A C_{As}-Si_{Al} pair in AlAs (defect charge 0, point group C3v) was studied in r²SCAN (remark: further local modes may be missing), where its bond length r(C–Si) at the defect centre (64-site cell, one-point Brillouin-zone sampling) equals 1.916 Å and its total spin moment m_spin equals 0 μ_B.